Compound & Space group & Method & Result \\
\hline
Y-Pd-Pt-Al compound Y$_2$PdPtAl$_4$ & Amm2, orthorhombic & r2SCAN meta-GGA & average Y Bader charge 1.65 e; average Pd Bader charge -3.24 e; average Pt Bader charge -3.99 e; average Al Bader charge 0.98 e \\
lanthanum iron iridium arsenide La$_2$FeIr$_3$As$_4$ & P-4m2, tetragonal & r2SCAN meta-GGA & average La Bader charge 1.61 e; average Fe Bader charge 0.47 e; average Ir Bader charge -0.85 e; average As Bader charge -0.29 e \\